Computed values

Zr2Ag2AlGa [P-6m2]
functional: rev-vdW-DF2
remark: doubtful: it includes the strain energy of another functional's geometry
mixing energy relative to ZrAgAl and ZrAgGa in the P-6m2 structure: -0.013 meV per atom

Zr4Ag4AlGa3 [Imm2]
functional: SevenNet-l3i5 (machine-learned potential)
remark: doubtful: the cell and its end members may not have kept one structure
mixing energy relative to ZrAgAl and ZrAgGa in the P-6m2 structure: -3.236 meV per atom